Calculations on the initial uptake of tricarbonyl(2,3-dimethylbutadiene)ruthenium after the inhibitor pyridine (100 Pa; a full layer wherever it stays) on uncovered TiN(100) vs. amorphous Si₃N₄ functionalized with NH₂ at 4.3/nm² and NH at 4.3/nm² (at 10 Pa precursor) with transition-state theory on r²SCAN+rVV10 (no better than guessing on published processes) (remark: this method missed its lab check on sticking probabilities; first steps on ideal surfaces, not a film's selectivity; one patch of a glass that a learned potential made; the slab has a lower form; this approach missed its lab check on selectivity; uptake on TiN(100) may be too low) yield a log10 of the uptake rate on TiN(100) over that on Si₃N₄ at 150 °C of -54.9, a log10 of the uptake rate on TiN(100) over that on Si₃N₄ at 250 °C of -45.0 and a log10 of the uptake rate on TiN(100) over that on Si₃N₄ at 350 °C of -38.3.